Calculated properties

The etch step (*O)3SiF + Cl2(g) → (*O)2SiClF + *OCl (Cl2 breaking the Si-O back bond) on amorphous SiO2 with 4.1 OH per nm² (at the Si that starts bonded to F at 1.59, O at 1.60, O at 1.63 and O at 1.63 Å, whose 1.63 Å bond breaks, 1.45 nm² cell) was studied in r2SCAN+rVV10 (remark: its electronic state is in doubt; one patch of a glass that a learned potential made; one site of one small amorphous model; the reference surface relaxed to a lower form; the surface is metastable, as it has a lower form; so low a frequency is only rough), where its lower bound on the magnitude of the TS imaginary frequency equals 70 cm^-1.